| crystal | symmetry | system | theory | remark | result |
|---|---|---|---|---|---|
| HfNb3O8 | C222 | - | GGA-PBE | - | calculated VBM–CBM gap 0.0 eV |
| NbN (110) surface | I41md | 7.1 Å thin film | BLYP | - | EA 2.0 eV |
| ZrNbCN | P4/mmm | neutral Zr vacancy, under +3.6% of biaxial strain in the (001) plane (on the ordered crystal's own axes), 32-atom cell | optB88-vdW | - | electronic DOS in a window of about ±0.4 eV centered on the Fermi energy 0.365 states/eV per atom |
| Hf2TiS6 | C2/m | - | HSE | - | calculated width of the largest electronic gap close to EF 1.292 eV; calculated E_LUMO − E_HOMO 1.292 eV |
| ε-GaTe | - | atomically thin sheet, 2 layers thick | DFT-LDA | doubtful | EA 4.1 eV |
| CdI2-type IrTe2 (10-10) surface | - | 6.8 Å thin film | GGA-PBE | - | mean NN distance 2.609 Å; film thickness t from the outermost nuclear positions 5.287 Å; shortest nearest-neighbor distance 2.585 Å |
| Hf2Au | - | (110) slab, thickness ≈ 9 Å, Zn substituted for the outermost Au | GGA-PBEsol | - | mean NN distance 2.875 Å; vertical distance between the top and bottom atoms 6.860 Å |
| Ge2N2O | - | (110) slab, thickness ≈ 9 Å, As substituted for the outermost N | GGA-PBE | - | EA 4.9 eV |